Q: What does rev-vdW-DF2//r2SCAN+rVV10 give for atomic H adsorbed on Si0.5Ge0.5(100), with OH on each dimer's Si and H on its Ge, on alternate sides of the row (coverage 0.82 per nm²) (remark: not checked against measurements; one random arrangement of the alloy; a bond of the surface opens)?
A: The ΔE_ads (negative means binding) is -1.59 eV and the E(adsorbate/surface) − E(surface) − ½E(H2) is 0.84 eV.

Q: What does HSE06-D3//r2SCAN+rVV10 give for W(CO)6 adsorbed on 4H-SiC(0001), with one OH on each top Si atom (coverage 1.02 per nm², intact) (remark: not checked against measurements; an idealized termination)?
A: The ΔE_ads (negative means binding) is -0.46 eV.

Q: What does rev-vdW-DF2//r2SCAN+rVV10 give for AlCl3 on hydroxyl-covered wurtzite ZnO (10-10) with μ1-OH, bridging OH and H2O densities of 3.0, 3.0 and 3.0 nm⁻², respectively (coverage 0.75 per nm², intact) (remark: not checked against measurements; counts from the monomer, though the vapour can be largely dimers; a bond of the surface opens)?
A: The ΔE_ads (negative means binding) is -2.23 eV.

Q: What does optB88-vdW//rev-vdW-DF2 give for Al(CH3CH(CH2)CH3)2Br on Al-terminated Al3Ta(110) (remark: the same calculation in rev-vdW-DF2 missed its lab check; some starts fell apart, so it may be short-lived)?
A: The binding energy to the surface (negative if bound) is -1.77 eV and the formation energy (reference phases: Al(s), HBr(g), CH4(g), H2(g)) is 2.01 eV.